Computed values

GaMe3 adsorbed on α-cristobalite SiO2(101) with 4.9 Cl per nm², coverage 0.61 per nm², reacted: split into GaC2H6Cl (with Cl from the surface, unbound) and CH3 (on Si), 1 Ga-C bond opened by RPBE-D3//r2SCAN+rVV10 (remark: not checked against measurements; other products may be lower) -> reactive adsorption energy from the gas (negative if exothermic) -1.08 eV